DFT results

Within r2SCAN+rVV10, tetragonal RbMnAs (P4/nmm) is found to have a Pugh ratio (K/G) of 1.52, a longitudinal acoustic velocity of 3.39 km/s, a shear sound velocity of 2.01 km/s, an average speed of sound of 2.23 km/s, a Debye temperature θ_D of 224 K and a lower limit of lattice thermal conductivity of 0.47 W/m-K.